{"compound": "interstitial F solute at the asymmetric 52.2° Σ75 (3 -4 0)/(2 -11 10) boundary in fcc Cu", "system": "site ranked 33 of 62 from the most stable by a learned potential, 1.04 solute atoms per nm²", "method": "r2SCAN", "remark": "the solute changed the boundary's structure", "smallest distance between an fluorine atom and any copper atom [Å]": 2.00, "fluorine solute charge by Bader partitioning [e]": -0.76, "V_Voronoi(F solute) [Å^3]": 11.6}